{"compound": "cubic Fe4Co3Ir", "space_group": "Im-3m, no. 229", "method": "r²SCAN", "enthalpy of formation [eV per atom]": -0.20}
{"compound": "CuTaSe2", "space_group": "P63mc", "method": "r²SCAN", "enthalpy of formation [eV per atom]": -0.60}
{"compound": "cubic Tm4Ag9In3", "space_group": "Pm-3m, no. 221", "method": "GGA-PBE", "enthalpy of formation [eV per atom]": -0.32}
{"compound": "tetragonal AgCuO", "space_group": "I4/mmm, no. 139", "system": "treated as non-magnetic", "method": "HSE", "enthalpy of formation [eV per atom]": -0.19}
{"compound": "tetragonal Ba2PdUO6", "space_group": "I4/m, no. 87", "method": "r²SCAN+rVV10", "enthalpy of formation [eV per atom]": -2.81}
{"compound": "orthorhombic Li3MgMn2N3", "space_group": "Imm2, no. 44", "method": "r²SCAN+rVV10", "enthalpy of formation [eV per atom]": -0.61}
{"compound": "hexagonal ScNi2H6", "space_group": "P6/mmm, no. 191", "system": "treated as non-magnetic", "method": "r²SCAN", "enthalpy of formation [eV per atom]": -0.30}
{"compound": "tetragonal Tl2PdCl4", "space_group": "P4/mmm, no. 123", "method": "r²SCAN+rVV10", "enthalpy of formation [eV per atom]": -1.02}
{"compound": "tetragonal Tl2ScInSe4", "space_group": "I-42m, no. 121", "method": "r²SCAN+rVV10", "enthalpy of formation [eV per atom]": -0.97}
{"compound": "monoclinic TlAlCrF7", "space_group": "Pc, no. 7", "method": "r²SCAN+rVV10", "enthalpy of formation [eV per atom]": -3.23}
{"compound": "cotunnite-type BaBrCl", "method": "HSE", "enthalpy of formation [eV per atom]": -2.64}
{"compound": "monoclinic CsAuBr4", "space_group": "C2/c, no. 15", "method": "r²SCAN+rVV10", "enthalpy of formation [eV per atom]": -0.88}
{"compound": "tetragonal Ni4SiSe", "space_group": "I4/mmm, no. 139", "method": "r²SCAN+rVV10", "enthalpy of formation [eV per atom]": -0.44}
{"compound": "trigonal GdInI", "space_group": "P-3m1, no. 164", "method": "r²SCAN+rVV10", "enthalpy of formation [eV per atom]": -1.03}
{"compound": "monoclinic CoAlSb2Se6", "space_group": "P21/m, no. 11", "method": "r²SCAN+rVV10", "enthalpy of formation [eV per atom]": -0.47}
{"compound": "rhombohedral ErRh2Si", "space_group": "R-3m, no. 166", "method": "GGA-PBE", "enthalpy of formation [eV per atom]": -1.03}
{"compound": "Mn3B", "space_group": "P6322", "method": "r²SCAN", "enthalpy of formation [eV per atom]": 0.02}
{"compound": "hexagonal elpasolite Cs2NaGaF6", "method": "r²SCAN", "enthalpy of formation [eV per atom]": -3.07}
{"compound": "tetragonal Sr2CuAlO4", "space_group": "P4/mmm, no. 123", "method": "r²SCAN", "enthalpy of formation [eV per atom]": -2.66}
{"compound": "triclinic Li2CoF4", "space_group": "P-1, no. 2", "method": "r²SCAN", "enthalpy of formation [eV per atom]": -2.74}
{"compound": "tetragonal SrLu2BeO5", "space_group": "I4/mcm, no. 140", "method": "r²SCAN", "enthalpy of formation [eV per atom]": -3.46}
{"compound": "monoclinic Ba(N3)2", "space_group": "P21/m, no. 11", "method": "r²SCAN", "enthalpy of formation [eV per atom]": -0.23, "observed": "formation enthalpy = -22.3 kJ/mol (298.15 K)"}
{"compound": "Rb3LiBe4As4", "space_group": "Cm", "method": "r²SCAN+rVV10", "enthalpy of formation [eV per atom]": -0.51}
{"compound": "YbMgSi", "space_group": "Pnma", "method": "GGA-PBE", "enthalpy of formation [eV per atom]": -0.46}